Calculations on the (V(N)–Ca(Al)) defect complex in aluminum nitride (AlN) (net spin 0 μB at charge +2 and 1 μB at charge +1) with HSE06 (remark: such barriers missed their lab check, and real ones can be far lower) yield a classical electron capture barrier at charge +2 from the configuration coordinate diagram of 2.18 eV, a Marcus barrier for electron capture in charge state +2 of 1.87 eV, a classical hole capture barrier at charge +1 from the configuration coordinate diagram of 0.04 eV and a Marcus barrier for hole capture in charge state +1 of 0.02 eV.

Calculations on Re on Ga's site in β-Ga2O3 in C2/m (on the Ga site with 6 O neighbours at a mean 2.00 Å, net spin 1 μB at charge +3 and 2 μB at charge +2) with HSE06 (remark: the carrier changes its orbital on the way; the host also self-traps holes; such barriers missed their lab check, and real ones can be far lower) yield a classical hole capture barrier at charge +2 from the configuration coordinate diagram of 0.00 eV and a Marcus barrier for hole capture in charge state +2 of 0.00 eV.

With HISS, we obtain for N(O) in ordered Hf0.5Zr0.5O2 in Pc, #7 (on the O site with 2 Hf + 1 Zr neighbours at a mean 2.11 Å, net spin 1 μB at charge +2 and 0 μB at charge +1, in a metastable form at charge +2) (remark: such barriers missed their lab check, and real ones can be far lower) a classical electron capture barrier at charge +2 from the configuration coordinate diagram of 1.66 eV and a Marcus barrier for electron capture in charge state +2 of 1.33 eV.

With DD-r2SCAN, we obtain for the (H(i)–V(N)) defect complex in beta-silicon nitride in P63/m, #176 (on the N site with 3 Si neighbours at a mean 1.74 Å, net spin 1 μB at charge -1 and 0 μB at charge -2, in a metastable form at charge -2) (remark: one charge is never the lowest (negative U); such barriers missed their lab check, and real ones can be far lower) a classical electron capture barrier at charge -1 from the configuration coordinate diagram of 0.31 eV and a Marcus barrier for electron capture in charge state -1 of 0.28 eV.

Calculations on Cr on Zn's site in zinc-blende ZnS in F-43m (net spin 3 μB at charge +1 and 4 μB at charge 0) with r2SCAN (remark: from an extrapolated curve; such barriers missed their lab check, and real ones can be far lower) yield a classical electron capture barrier at charge +1 from the configuration coordinate diagram of 1.52 eV and a classical hole capture barrier at charge 0 from the configuration coordinate diagram of 0.12 eV.

Calculations on the (V(O)–Ga(Zn)) defect complex in zinc oxide (ZnO) (net spin 0 μB at charge +3 and 1 μB at charge +2, in a metastable form at charge +3) with HSE06 (remark: one charge is never the lowest (negative U); the pair isn't bound at some charges; such barriers missed their lab check, and real ones can be far lower) yield a classical hole capture barrier at charge +2 from the configuration coordinate diagram of 0.00 eV.

With HISS, we obtain for V(Y) in cubic yttria (on the Y site with 6 O neighbours at a mean 2.28 Å, net spin 3 μB at charge +2 and 2 μB at charge +1) (remark: the spin is unsure; the host also self-traps holes; such barriers missed their lab check, and real ones can be far lower) a classical hole capture barrier at charge +1 from the configuration coordinate diagram of 0.00 eV and a Marcus barrier for hole capture in charge state +1 of 0.00 eV.

With HISS, we obtain for the (F(N)–As(N)) defect complex in gallium nitride (GaN) (net spin 1 μB at charge +1 and 0 μB at charge 0) (remark: one charge is never the lowest (negative U); such barriers missed their lab check, and real ones can be far lower) a classical electron capture barrier at charge +1 from the configuration coordinate diagram of 0.06 eV, a Marcus barrier for electron capture in charge state +1 of 0.06 eV and a Marcus barrier for hole capture in charge state 0 of 0.33 eV.

With r2SCAN, we obtain for Bi(Sn) in tetragonal rutile tin dioxide (net spin 0 μB at charge +1 and 1 μB at charge 0) (remark: from an extrapolated curve; such barriers missed their lab check, and real ones can be far lower) a classical electron capture barrier at charge +1 from the configuration coordinate diagram of 0.07 eV, a Marcus barrier for electron capture in charge state +1 of 0.08 eV and a Marcus barrier for hole capture in charge state 0 of 0.16 eV.

With HSE06, we obtain for Tc on In's site in bixbyite In2O3 in Ia-3 (on the In site with 6 O neighbours at a mean 2.19 Å, net spin 2 μB at charge +2 and 3 μB at charge +1, in a metastable form at charge +1) (remark: the host also self-traps holes; such barriers missed their lab check, and real ones can be far lower) a classical hole capture barrier at charge +1 from the configuration coordinate diagram of 0.09 eV and a Marcus barrier for hole capture in charge state +1 of 0.05 eV.

With DD-r2SCAN, we obtain for Cr on B's site in BN in F-43m (net spin 4 μB at charge -1 and 5 μB at charge -2) (remark: such barriers missed their lab check, and real ones can be far lower) a classical electron capture barrier at charge -1 from the configuration coordinate diagram of 0.00 eV and a Marcus barrier for electron capture in charge state -1 of 0.00 eV.

With HISS, we obtain for C on O's site in alpha-Al2O3 in R-3c (net spin 1 μB at charge -1 and 0 μB at charge -2, in a metastable form at charge -1) (remark: such barriers missed their lab check, and real ones can be far lower) a classical electron capture barrier at charge -1 from the configuration coordinate diagram of 1.58 eV, a Marcus barrier for electron capture in charge state -1 of 1.54 eV and a Marcus barrier for hole capture in charge state -2 of 1.97 eV.